Calculated properties

SrPd2Al in Pmmn, no. 59 by DFT-PBEsol → cell volume per atom 21.5 Å3/atom
Li4Ga4S4TeSe3 in P1, no. 1 by PET-OMat-S (machine-learned potential) → formation energy from the elements -0.93 eV atom⁻¹
Ta2NbRu2Cu, slab cut parallel to the (110) plane, about 8 Å thick by vdW-DF3-opt2 → work function Φ 4.63 eV
Hg2Zn3S4Se(010) slab in Cm, no. 8, 3.9 Å film by HISS → theoretical min. direct gap 3.326 eV
LaAgF4(101) slab in P4/mmm, no. 123, 13.2 Å film by DFT (r2SCAN) → surface energy σ 0.43 J/m^2
iridium(10-11) slab in R-3m, no. 166, 11.7 Å film by hybrid DFT (HSE06) → theoretical energy band gap 0.00 eV [lab value: bulk Ir (fcc, Fm-3m): band gap 0 eV (a metal, no gap)]
Ta3V(110) slab in Fm-3m, no. 225, 9.1 Å film by DFT (r2SCAN) → theoretical energy band gap 0.00 eV
La2Cu3GaGe4 in P-4m2, neutral Ga-on-Ge antisite (site 3 of 3), 30-atom cell, from the pure elements by hybrid DFT (HSE06) (remark: doubtful: it includes the strain energy of another functional's geometry) → defect formation energy 0.08 eV